Calculated properties

DFT (r2SCAN) run on hexagonal La2O3 (space group P-3m1), interstitial O next to interstitial O, charge -2, at a 6-fold site of O, C1 symmetry, local vibrational mode: the 4th highest of 6 (remark: its lab check passed, but had no case like this; may lie within the host's longitudinal optical band) finished: ¹⁶O → ¹⁸O isotope shift of the harmonic frequency (both defect O atoms substituted) = -3.7 cm-1